DFT results

rhombohedral Ba2CoRhGa6 (R-3m); r2SCAN; intraband plasma frequency 1.98 eV; rms Fermi velocity ⟨v_F²⟩^(1/2) 2.58 ×10⁵ m/s; figure of merit ρ0λ 34.9 ×10⁻¹⁶ Ω m²; minimum plasma frequency 1.93 eV; max. plasma freq. 2.06 eV; ρλ along the most favorable axis 31.2 ×10⁻¹⁶ Ω m²
tetragonal Y5Ru4Ag (P4/mmm); r2SCAN; intraband plasma frequency 4.86 eV; rms Fermi velocity ⟨v_F²⟩^(1/2) 6.21 ×10⁵ m/s; figure of merit ρ0λ 13.6 ×10⁻¹⁶ Ω m²; minimum plasma frequency 4.59 eV; max. plasma freq. 5.35 eV; ρλ along the most favorable axis 12.1 ×10⁻¹⁶ Ω m²
tetragonal La4ScMg5 (P4/mmm); r2SCAN; 5d-projected electron count per La site in the occupied bands 2.8; barycentre of the filled part of the La 5d band referenced to the Fermi energy -1.11 eV; 4f-projected electron count per La site in the occupied bands 0.1; barycentre of the filled part of the La 4f band referenced to the Fermi energy -0.63 eV; 3d-projected electron count per Sc site in the occupied bands 2.0; barycentre of the filled part of the Sc 3d band referenced to the Fermi energy -0.89 eV
hexagonal Sc2C (P63/mmc); r2SCAN; ΔHf -0.53 eV per atom
hexagonal NiPdP (P-62m); r2SCAN; Fermi-level DOS projected onto Ni 3d orbitals (per eV per Ni atom) 0.73; Fermi-level DOS projected onto Pd 4d orbitals (per eV per Pd atom) 0.41; Fermi-level DOS projected onto P 3p orbitals (per eV per P atom) 0.51
monoclinic Na2CeSb2S6 (C2/m); HSE06; computed VBM–CBM gap 1.48 eV
orthorhombic Ca2Pd3Al9 (Cmcm); r2SCAN; ε2^inter(0.5 eV) 33; ε2^inter(0.75 eV) 19; ε2^inter(1 eV) 15; ε2^inter(1.25 eV) 20; ε2^inter(1.5 eV) 27; ε2^inter(2 eV) 33
orthorhombic FeVO4 (Pnc2); r2SCAN+U shifted to the HSE06 gap; refractive index at 589 nm for light polarized along a 2.94; refractive index nb at 589 nm 2.97; real part of the refractive index for E ∥ c at 589 nm 2.59